Computed values

## Co2NaTeO6 (R3)
r2SCAN+U results
net spin moment (with spin-orbit coupling): 3.00 μB per formula unit

## USr2K2O6 (C2/m)
hybrid DFT (HSE06) results
calculated band gap: 4.26 eV